First-principles data

Crystal	Case	Theory	Remark	Effective formation energy (against the bulk, stoichiometric crystal at 300 °C) [eV]
the Ti adatom on Si/Ti-terminated Mn5Si3-type Ti5Si3(10-10)	ideal cut, lowest-energy termination	RPBE	not checked against measurements; uses lower magnetic states in which it wasn't relaxed	0.43